Calculated properties

Ba8RhCuAu2 in P2/m | DFT (r2SCAN) | density of states at the Fermi level: 0.61 per eV per atom
ZnCo4Y in F-43m, no. 216 | DFT (r2SCAN) | density of states at the Fermi level: 1.01 per eV per atom
Al3Au2MgCa2 in Cm, no. 8 | DFT (r2SCAN) | density of states at the Fermi level: 0.38 per eV per atom
V6GeSi in Pm-3, no. 200 | DFT (r2SCAN) | density of states at the Fermi level: 1.13 per eV per atom
Al6Au2Ba2Ge3 in I4mm, no. 107 | DFT (r2SCAN) | density of states at the Fermi level: 0.22 per eV per atom
Zn2Rh in Pnma, no. 62 | DFT (r2SCAN) | density of states at the Fermi level: 0.32 per eV per atom
Ti4SiC2 in Cmcm, no. 63 | DFT (r2SCAN) | density of states at the Fermi level: 0.43 per eV per atom
Sn4ZnPd3Ba2 in P-4m2, no. 115 | DFT (r2SCAN) | density of states at the Fermi level: 0.47 per eV per atom